DFT results

Within r2SCAN+rVV10, SnInLiO4 in P4122, No. 91 is found to have a mass per unit volume of 5.99 g/cc, an E_hull (compound itself excluded from the hull) of 57 meV atom⁻¹ and a cohesive energy of 4.68 eV/atom.
Ca2As in R-3m, No. 166 was studied in optB86b-vdW, where its mass per unit volume equals 2.45 g/cc, its E_hull (compound itself excluded from the hull) equals 181 meV atom⁻¹ and its density of states at the Fermi energy equals 0.93 per eV per atom.
cobalt metagermanate in C2/c, No. 15 was studied in r²SCAN, where its mass per unit volume equals 5.43 g/cc, its E_hull (compound itself excluded from the hull) equals 30 meV atom⁻¹ and its cohesive energy equals 4.96 eV/atom.
Within rev-vdW-DF2, aluminium arsenite in R-3, No. 148 is found to have a mass per unit volume of 3.92 g/cc and an E_hull (compound itself excluded from the hull) of 6 meV atom⁻¹.
MgMn2P2O8 in P21/c, No. 14 was studied in r2SCAN+U, where its mass per unit volume equals 3.47 g/cc and its E_hull (compound itself excluded from the hull) equals 1 meV atom⁻¹.
Within rev-vdW-DF2, Y2N in P-3m1, No. 164 (NM calculation) is found to have a mass per unit volume of 5.10 g/cc and a density of states at the Fermi energy of 1.173 per eV per atom.
ZnTi2N in Cmcm, No. 63 was studied in r²SCAN, where its mass per unit volume equals 5.77 g/cc, its E_hull (compound itself excluded from the hull) equals -8 meV atom⁻¹, its cohesive energy equals 5.08 eV/atom and its density of states at the Fermi energy equals 0.52 per eV per atom.
IrRh23Nb8 in P4/mmm, No. 123 was studied in r²SCAN, where its mass per unit volume equals 11.85 g/cc, its E_hull (compound itself excluded from the hull) equals 6 meV atom⁻¹, its cohesive energy equals 6.32 eV/atom and its density of states at the Fermi energy equals 0.53 per eV per atom.
VCu15Lu16O48 in P1, No. 1 was studied in r2SCAN+U, where its mass per unit volume equals 8.71 g/cc, its E_hull (compound itself excluded from the hull) equals 81 meV atom⁻¹ and its density of states at the Fermi energy equals 0.06 per eV per atom.
Within r²SCAN, AlTiHf in P63/mmc, No. 194 is found to have a mass per unit volume of 7.66 g/cc, an E_hull (compound itself excluded from the hull) of 75 meV atom⁻¹, a cohesive energy of 5.19 eV/atom and a density of states at the Fermi energy of 1.03 per eV per atom.
PtFeSb4 in P21/c, No. 14 was studied in r²SCAN, where its mass per unit volume equals 9.15 g/cc, its E_hull (compound itself excluded from the hull) equals 59 meV atom⁻¹, its cohesive energy equals 3.63 eV/atom and its density of states at the Fermi energy equals 0.21 per eV per atom.
rock-salt ScSb in Fm-3m was studied in r²SCAN, where its mass per unit volume equals 5.44 g/cc, its cohesive energy equals 4.39 eV/atom and its density of states at the Fermi energy equals 0.144 per eV per atom. When it is measured, the cohesive energy is 774 kJ/mol (heats of formation).